First-principles data

According to PBEsol at r²SCAN's lattice, an oxygen–carbon defect pair (OC–CSi) in 3C-SiC (F-43m, #216) (3C polytype, charge +1, C3v symmetry, local vibrational mode: the highest of 2, mostly of atoms other than the defect's C and O, in a phonon gap) (remark: its lab check passed, but had no case like this) has a harmonic vibrational frequency of 713 1/cm. At the PBEsol level, the band of the skeletal bend at C bonded to O and W (mixed with the skeletal bend at C bonded to O, two Ru and W; skeletal bend at W bonded to five C and four Ru; the lower in wavenumber of 2 such; 2 modes per cell) at the reacting site after the step W(CO)6 → W(CO)5* + CO* on bare Ru(0001) (1.0 nm² cell) (remark: such values missed their lab check in r2SCAN+rVV10; the product may have lower forms) shows an intensity-weighted mean harmonic frequency of 363 1/cm. At the rev-vdW-DF2 level, the band of the B-O stretch of O bonded to B and Si (mixed with the symmetric B-O stretch of OH bonded to B; one mode per cell) at the reacting site before the step B-O-H* + Hf(NMe2)4 → B-O-Hf(NMe2)3* + HNMe2 (earlier: BCl3 binds at O-H and loses Cl as HCl, then H2O replaces the grafted group's Cl with OH, releasing HCl (twice)) on α-cristobalite SiO2(101) with a single-silanol density of 4.9 nm⁻² (1.6 nm² supercell) (remark: such values missed their lab check in r2SCAN+rVV10) shows a harmonic frequency of 1399 1/cm. At the PBEsol level, the band of the rock of CH3 bonded to C (mixed with the C-C stretch of CH3 bonded to C; the lower in wavenumber of 2 such; one mode per cell) at the reacting site before the step O-SiH2(NEt2)* + H2O → O-SiH2(OH)* + HNEt2 (earlier: SiH2(NEt2)2 binds at O-H and loses NEt2 as HNEt2) on amorphous InGaZnO4 with 6.9 OH per nm² (1.2 nm² cell) (remark: such values missed their lab check in r2SCAN+rVV10; one small patch, and a learned potential made the glass) shows a harmonic frequency of 1063 1/cm. At the r²SCAN+rVV10 level, the band of the wag of NH2 bonded to Si (mixed with the motion of the slab's own bonds; 6 modes per cell) at the reacting site before the step N-H* + HfCl4 → N-HfCl3* + HCl on β-Si3N4(10-10) with 4.5 NH2 and 4.5 NH per nm² (1.3 nm² cell) (remark: such values missed their lab check in r2SCAN+rVV10; less sure, as it couples to atoms that were held) shows an intensity-weighted mean harmonic frequency of 697 1/cm. At the RPBE at r²SCAN's lattice level, La on Hf's site next to interstitial H in monoclinic HfO2 (P21/c) (charge +1, C1 symmetry, local vibrational mode: the 2nd highest of 2, a bend or wag of H across its bond to O) shows a harmonic vibrational frequency of 833 1/cm. At the rev-vdW-DF2 level, the band of the bend of OH bonded to two Al (the highest in wavenumber of 4 such; one mode per cell) at the reacting site after the step O-SiMe3* + AlMe3 → O-AlMe2* + SiMe4 (earlier: SiMe3(NMe2) binds at O-H and loses NMe2 as HNMe2) on OH-terminated α-Al2O3(0001) with 15.3 bridging OH nm⁻² (1.4 nm² supercell) (remark: such values missed their lab check in r2SCAN+rVV10; the product may have lower forms) shows a harmonic frequency of 1007 1/cm. According to r2SCAN, a vacancy–carbon defect pair (VP–CP) in InP (charge +2, Cs symmetry, local vibrational mode: the 3rd highest of 3, mainly a stretch of In-C) has a harmonic vibrational frequency of 472 1/cm, a vibrational wavenumber in the harmonic approximation using a cell with 64 sites and a single k point of 469 1/cm and a harmonic frequency with ¹³C substituted for ¹²C at the defect C atom of 455 1/cm. At the r2SCAN level, an oxygen–oxygen defect pair (O_i–O_i) in cubic Y2O3 (Ia-3, #206) (charge 0, C1 symmetry, local vibrational mode: the 2nd highest of 2, mainly a stretch of O-O) (remark: its lab check passed, but had no case like this) shows a harmonic vibrational frequency of 917 1/cm, a harmonic wavenumber ν̃ of the doubly ¹⁸O-labelled defect (both ¹⁶O replaced) of 894 1/cm and a harmonic vibrational frequency with one ¹⁶O atom 1.48 Å from the defect's O replaced by ¹⁸O of 890 1/cm. According to r2SCAN, an oxygen–molybdenum defect pair (O_i–Mo_In) in bixbyite In2O3 (charge 0, C1 symmetry, local vibrational mode: the 4th highest of 6, mostly of atoms other than the defect's O) (remark: its lab check passed, but had no case like this; may lie within the host's longitudinal optical band) has a harmonic vibrational frequency of 657 1/cm, a harmonic wavenumber after ¹⁶O → ¹⁸O isotopic substitution of the defect's oxygen of 654 1/cm and a harmonic vibrational frequency with one ¹⁶O atom 2.49 Å from the defect's O replaced by ¹⁸O of 646 1/cm. At the PBEsol at r²SCAN's lattice level, a sulfur–sodium defect pair (SO–NaZn) in ZnO (charge +3, C1 but nearly Cs symmetry, local vibrational mode: the 2nd highest of 6 found about its light atoms, an asymmetric O-S-O stretch) (remark: its lab check passed, but had no case like this; further local modes may be missing) shows a harmonic vibrational frequency of 722 1/cm. At the PBEsol level, the band of the bend of SiH bonded to Ge and two Si (2 modes per cell) at the reacting site after the step SiH3Cl(g) → SiH2Cl* + H* (at the two atoms of one dimer (bare Si and bare Ge)) on clean Si(001)-(2×1) surface (2.4 nm² supercell) (remark: the product may have lower forms) shows an intensity-weighted mean harmonic frequency of 571 1/cm. At the r²SCAN+rVV10 level, the band of the skeletal bend at CH bonded to two C and two Mo (mixed with the skeletal bend at C bonded to two C, Mo and N; the higher in wavenumber of 2 such; one mode per cell) at the reacting site after the step aniline → NHPh* + H* (aniline dissociates at a bond to H) on bare Mo(110) surface (1.1 nm² supercell) (remark: such values missed their lab check in r2SCAN+rVV10; the product may have lower forms) shows a harmonic frequency of 558 1/cm. At the r²SCAN+rVV10 level, the band of the scissor of SH2 bonded to Zn (3 modes per cell) at the reacting site before the step S-H* + SiMe3(NMe2) → S-SiMe3* + HNMe2 on H2S-covered zinc-blende ZnS(110) (one molecule per topmost Zn, degree of dissociation into SH and H equal to 1/3) (1.2 nm² supercell) shows an intensity-weighted mean harmonic frequency of 1165 1/cm and a harmonic wavenumber after deuteration (H → D) of 835 1/cm. According to PBEsol, the band of the in-plane vibration of H bonded to three Ir (the higher in wavenumber of 2 such; one mode per cell) at the reacting site after the step SiHMe3 → SiMe3* + H* on bare Ir(111) surface (1.0 nm² supercell) (remark: such values missed their lab check in r2SCAN+rVV10; the product may have lower forms) has a harmonic frequency of 741 1/cm. At the PBEsol level, a phosphorus–indium defect pair (PGe–InGe) in Ge (at the measured lattice, charge 0, C3v symmetry, local vibrational mode: the 2nd highest of 2) shows a vibrational wavenumber in the harmonic approximation using a cell with 64 sites and a single k point of 333 1/cm.